Simulation summary

[GGA-PBEsol] WV in No. 65, lattice fixed to that of TaW: electron-phonon coupling constant λ = 0.574, electrons' mean free path at 300 K = 5.048 nm
[WC] PdHf₂Te₆ in No. 148: density of states within about 0.4 eV of the Fermi level = 0.519 states/eV per atom
[MS-B86bl] CdBaF₄ in No. 63 (remark: doubtful: it includes the strain energy of another functional's geometry): formation energy = -2.8 eV per atom
[r2SCAN meta-GGA] SnCoFeCr in No. 216 (remark: doubtful: the cells may be in different spin or electronic states, so their differences needn't come from the stated change): magnetic moment = 2.0 μB per atom